First-principles data

a-InGaZnO₄ at a low density of 4.75 g/cm³, In atom (neighbours O at 2.07, 2.10, 2.13, 2.15 and 2.17 Å; nearest metal Ga at 3.02 Å; 2.26 Å from the defect) at an O vacancy (charge +2; the missing O was bonded to 1 In, 1 Ga and 1 Zn; nearest metals Zn at 2.0 Å, In at 2.3 Å, Ga at 2.9 Å, Zn at 3.2 Å and Ga at 3.3 Å) by LAK on r2SCAN geometries (remark: such values missed their lab check, which had only other elements; a learned potential made the glass) => quadrupole coupling C_Q of ¹¹⁵In 196 MHz, field-gradient asymmetry η 0.65
amorphous In-Ga-Zn oxide (In:Ga:Zn = 4:2:3), In atom (neighbours O at 2.08, 2.10, 2.12, 2.13 and 2.22 Å; nearest metal Zn at 2.97 Å; 4.73 Å from the defect) at an O vacancy (charge +1; the missing O was bonded to 3 In; nearest metals In at 2.1 Å, In at 2.1 Å, In at 2.5 Å, Zn at 2.9 Å and In at 3.3 Å) by r²SCAN (remark: a learned potential made the glass; it may ionize in a larger cell; this form is never the stable one in HSE06) => net s spin on the atom (in its PAW sphere) 0.004 electrons, net p spin on the atom (in its PAW sphere) 0.003 electrons, net d spin on the atom (in its PAW sphere) 0.000 electrons
bare NiSi(010), in the setting Pnma, whose b is the shortest axis, C atom (in C2H6ClSi; bonded to 3 H and Si; one of 2 alike) of reacted SiMe2Cl2 (split into C2H6ClSi (on Ni and Si) and Cl (on Si)), coverage 0.89 per nm² by RPBE ΔSCF on r2SCAN+rVV10 geometries (remark: its lab check passed, but had no case like this; the thin slab distorts; the surface is metastable, as it has a lower form; other products may be lower) => core-level C 1s binding energy (from the Fermi level, calibrated to one measured line) 284.17 eV
gas-phase dissociation PCl2(SMe) → PCl(SMe) + Cl by PBE0-D3(BJ)//ωB97X-D3(BJ) (remark: not checked against measurements) => bond dissociation energy at 0 K 3.28 eV
gaseous ZnCl(OSiH3), name: chloro(siloxo)zinc by ωB97M-V without VV10//ωB97X-D3(BJ) => dipole moment 0.18 D
gas-phase dissociative electron attachment e⁻ + Zn(dmae)2 → Zn(dmae)⁻ (rearranged) + dmae, dmae: 2-dimethylaminoethoxo by PBE0-D3(BJ)//ωB97X-D3(BJ) (remark: not checked against measurements) => thermochemical threshold energy at 0 K 2.79 eV
first intermediate in the aqueous cleavage of the Si-O bond of Si(OSiH3)2(OH)-OSiH3 (a cluster model of SiO2) by HF with H3PO4, 3 further explicit waters, etchant at 1 mol/L, its parts already together, associative path; at this point: adduct by ωB97M-V/SMD//B3LYP-D4 => Si-O Wiberg bond order (bond to the leaving group) 0.52, intrinsic atomic orbital charge on the central Si 1.89 e, intrinsic atomic orbital charge on the leaving O -0.99 e, Si-F Wiberg bond order (new bond) 0.47
amorphous gallium-zinc oxide (5:1 Ga:Zn), O atom (neighbours Ga at 1.85 Å (which has 4 O), Ga at 1.88 Å (5 O), Zn at 2.02 Å (4 O)), defect-free, quenched sample 1 by HSE06 ΔSCF on r2SCAN geometries (remark: not checked against measurements; a learned potential made the glass) => core-level O 1s binding-energy shift (relative to its element's mean in the defect-free film) -0.16 eV
free-standing (100) slab of tetragonal (P42/nmc) ZrO₂ with 8 cation layers, indexed on a 3.6 × 3.6 × 5.2 Å cell, at -3% biaxial strain, bare by r2SCAN+rVV10 (remark: not checked against measurements; the film left that phase as it relaxed, and what it became depends on the search) => effective coordination number in cation layer 1 (counted from the surface, mean of both faces) 5.5, effective coordination number in cation layer 2 (counted from the surface, mean of both faces) 6.5, effective coordination number in cation layer 3 (counted from the surface, mean of both faces) 6.6, effective coordination number in cation layer 4 (counted from the surface, mean of both faces) 6.6
ion-pair production in the gas phase (e + HfHF₂ → HfHF⁺ + F⁻ + e) by CCSD(T)//ωB97X-D3(BJ) (remark: not checked against measurements) => thermochemical threshold energy at 0 K 10.87 eV
amorphous In₂O₃ (a-In₂O₃), O atom (bonded to 3 In at 2.08 to 2.10 Å), defect-free, quenched sample 4 by HSE06 on r2SCAN geometries (remark: such values missed their lab check; a learned potential made the glass) => quadrupole coupling C_Q of ¹⁷O 4.64 MHz
reaction Ru(CO)₃(PF₃)(g) + e⁻ → Ru(CO)₂(PF₃)⁻(g) + CO(g) by PBE0-D3(BJ)//ωB97X-D3(BJ) (remark: not checked against measurements) => thermochemical threshold energy at 0 K -0.16 eV
SiF₂I on Ni-terminated δ-Ni₂Si(100), axes b < a < c by rev-vdW-DF2 (remark: a bond is so stretched that an adsorbate may be little more than its pieces) => net Bader charge on the adsorbate 0.05 e, work function change on adsorption (one adsorbate per 1.05 nm²) 0.31 eV, highest harmonic wavenumber of the adsorbate 858 cm-1
bare hexagonal La2O3(0001), reaction MoO2Cl2 → MoO2Cl* + Cl* (dissociative adsorption), 1.20 nm² cell by ωB97M-V//r2SCAN+rVV10 (remark: r2SCAN+rVV10 missed its lab check on barriers; a higher saddle may lie on the way; a lower path may exist; the saddle covers only a later part of the step) => activation barrier (from the adsorbed state) 0.55 eV, transition-state energy (relative to the separated reactants) -1.97 eV, reverse barrier 1.12 eV, overall barrier (largest rise from any state to a later one) 0.55 eV
amorphous In-Zn oxide (In:Zn = 1:1), O vacancy (charge +1; the missing O was bonded to 3 In and 1 Zn; nearest metals In at 2.1 Å, In at 2.5 Å, Zn at 2.6 Å, In at 2.9 Å and Zn at 3.4 Å) by LAK on r2SCAN geometries (remark: not checked against measurements; a learned potential made the glass; it may ionize in a larger cell; this form is never the stable one in HSE06) => standard deviation of the whole ESR pattern from In, Ga and H hyperfine splittings 436.2 mT, standard deviation of the whole ESR pattern from In, Ga and H hyperfine splittings (without the nucleus that adds most) 30.3 mT, participation ratio of the spin (as a share of a cell of about 160 atoms) 0.047
amorphous multicomponent oxide with In, Ga and Zn cations in a mole ratio of 1:1:2, Zn atom (bonded to 4 O; to 5 O without the defect; 3.99 Å from the defect) at an O vacancy holding two H (charge 0; as two H on metals; the missing O was bonded to 2 In and 2 Zn; nearest metals Zn at 2.1 Å, Zn at 2.2 Å, In at 2.2 Å, In at 2.5 Å and Zn at 3.5 Å) by HSE06 on r2SCAN geometries (remark: such values missed their lab check; a learned potential made the glass) => quadrupole coupling C_Q of ⁶⁷Zn -19.0 MHz
hydrogenated amorphous silicon carbide (SiC:H) with 42% H (modelled as Si40C44H60), reaction Si-H + H2 → Si-H + H2 of one molecule with one Si-H bond, at one 1.49 Å bond picked for a low transition state, with the attacked Si bonded to 1 H and 3 C, and the leaving H to 1 Si, with the molecule beside it, before it reacts by r2SCAN+rVV10 (remark: the glass is a bond-switching model) => Bader charge of the attacked Si 2.71 e, Bader charge of the leaving H -0.67 e, Bader charge of the molecule's attacking H 0.00 e, Bader charge of the transferred H -0.01 e
alpha-Ga2O3 in R-3c, Ti on Ga's site, with the pure elements as reservoirs by HSE (remark: a hybrid suits this metal reservoir poorly; not checked against measurements) => formation energy with Fermi level in mid gap -4.22 eV, most stable charge with Fermi level in mid gap 1 e, formation energy with Fermi level at valence band top (charge +1) -6.54 eV, formation energy with Fermi level at valence band top (charge 0) -2.60 eV
gaseous MoF2Cl⁺, triplet, cation of: chlorodifluoromolybdenum by ωB97X-D3(BJ) => zero-point energy 0.155 eV
CHCHCHCHCCH_ads on molybdenum (111) by r2SCAN+rVV10//rev-vdW-DF2 (remark: the same calculation in rev-vdW-DF2 missed its lab check) => formation energy (against CH4(g) and H2(g)) 5.16 eV
beta-Si3N4 in P63/m, interstitial Pt, charge +1, spin 1/2, about Ci symmetry, nucleus: Pt with 6 N at 2.40 to 2.67 Å, part of the defect and with the most spin by DD-PBE0 on HSE06 geometries (remark: transition-metal guests' couplings missed their lab check; the orbital term is left out, and may be large) => axial ¹⁹⁵Pt hyperfine coupling b (A∥ = a + 2b) -275 MHz
cubic Ag (silver) in No. 225, free-standing 1.31 nm diameter [111] nanowire, 55 atoms per repeat by r²SCAN (remark: not checked against measurements) => excess energy over the bulk crystal (0 K) 0.370 eV/atom, excess energy per nominal surface area (0 K) 1.12 J/m²
reactant complex of the gas-phase reaction Hf(CH3O)3Cp + HOSiH2OSiH2OH → Hf(OSiH2OSiH2OH)(CH3O)2Cp + CH3OH, singlet; second reactant: a molecular model of a pair of neighbouring silanols; surface modeled: silica by r2SCAN-D4//ωB97X-D3(BJ) (remark: not checked against measurements) => enthalpy at 298 K relative to the separated reactants -71.7 kJ/mol
amorphous Al2O3 on β-Ga2O3(-201), Al atom (bonded to 6 O at 1.85 to 2.02 Å; at the interface) in a stack by PBEsol ΔSCF on HSE06 geometries (remark: atoms' shifts narrowly missed their lab check; one small model of the interface; the glass has partly ordered; the frozen core made Al's shifts 12% off in test molecules) => core-level Al 2p binding-energy shift (relative to the mean line inside the amorphous Al2O3) 0.33 eV, initial-state part of the Al 2p shift (relative to the mean line inside the amorphous Al2O3) 0.60 eV, final-state (screening) part of the Al 2p shift (relative to the mean line inside the amorphous Al2O3) -0.27 eV
4H-SiC in P63mc, P on C's site next to interstitial H, 4H polytype, charge 0, Cs symmetry, local vibrational mode: the highest of 3, mainly a stretch of Si-H by r²SCAN => share of the mode's kinetic energy (on the defect's H) 0.98, angle of the motion from the c axis (for the defect's H) 71 degrees
loss of one H atom from adsorbed CH₂CCH to the surface, forming CHCCH* and H*, on Al-terminated RuAl(100) by harmonic transition-state theory on r2SCAN+rVV10//rev-vdW-DF2 (remark: the same calculation in rev-vdW-DF2 missed its lab check on barriers) => log10 of the forward rate constant in s⁻¹ (200 °C) -1.1, log10 of the forward rate constant in s⁻¹ (300 °C) 1.4, log10 of the forward rate constant in s⁻¹ (400 °C) 3.2, log10 of the backward rate constant in s⁻¹ (300 °C, per site at unit coverages) 6.8
O at the coincidence interface of Ir(111) with O-terminated α-quartz SiO2(0001), most stable interstitial site, one solute atom per 0.83 nm², matched at 13:4 surface cells, rotated by 13.9°, SiO2 strained by -0.4% and -0.4% by r²SCAN (remark: not checked against measurements; an idealized interface, with no sites tried inside the SiO2; the partner has distorted) => segregation energy from a substitutional site in bulk Ir (negative if bound) -2.93 eV
C in place of one Ni atom in the top plane of the ferromagnetic Ni(111) surface, C relaxes off the site by r2SCAN+rVV10 on rescaled rev-vdW-DF2 geometries (remark: the same calculation in rev-vdW-DF2 missed its lab check on pure metals) => substitution energy (C taken from gaseous CH4 minus 2 H2, Ni returned to ferromagnetic solid Ni) 2.95 eV, segregation energy (from the like site 4.0 Å deep, negative if this site is favored) -0.68 eV
aqueous conversion of [Ga(C2H4NO2)(H2O)4]²⁺ (octahedral, singlet, ligand bound by 1 amine N and 1 carboxyl O) to [Ga(C2H5NO2)(OH)(H2O)4]²⁺ (octahedral, singlet, ligand bound by 1 carboxyl O, protonated at amine N), balanced by liquid water; ligand, in any protonation state: glycinate by r2SCAN-D4/SMD//B3LYP-D4 with no outer waters (remark: not checked against measurements) => standard Gibbs energy change at 25 °C -2.3 kJ/mol
cyclo[CH2CH2CH2CHCH2CH2CHCH] adsorbed on Ru(0001) by rev-vdW-DF2 => shortest bond from adsorbate C to surface Ru 2.18 Å, shortest bond from adsorbate H to surface Ru 1.81 Å, longest C-H bond length within the adsorbate 1.20 Å, longest C-C bond length within the adsorbate 1.54 Å
dried amorphous SiO2, with strained, exposed Si and 1.4 free OH per nm², Al atom (bonded to O and 2 C, and to O of the surface) of intact adsorbed AlMe2(OiPr), coverage 0.69 per nm² by r2SCAN ΔSCF on r2SCAN+rVV10 geometries (remark: not checked against measurements; one small patch, and a learned potential made the glass; the surface is metastable, as it has a lower form; at best metastable, as a reacted form is lower) => core-level Al 2p3/2 binding-energy shift (relative to Al bonded to O and 2 C in gaseous AlMe2(OiPr)) 0.38 eV, initial-state part of the Al 2p3/2 shift (relative to Al bonded to O and 2 C in gaseous AlMe2(OiPr)) 1.13 eV, final-state (screening) part of the Al 2p3/2 shift (relative to Al bonded to O and 2 C in gaseous AlMe2(OiPr)) -0.75 eV
isolated Cu adatom on an unsupported 1T-SnS₂ monolayer by r2SCAN+rVV10 with spin–orbit coupling (remark: such values missed their lab check) => transition level above valence band (+2/+1) -0.77 eV, transition level below conduction band (+2/+1) 2.73 eV, transition level relative to the vacuum level (+2/+1) -7.88 eV, transition level above valence band (+1/0) 1.22 eV, transition level below conduction band (+1/0) 0.74 eV, transition level relative to the vacuum level (+1/0) -5.89 eV